Crystal	Space group	Functional	Average distance from the Ru site to its 8 nearest neighbors [Å]
RuBi2	C2/m, #12	PBEsol	2.765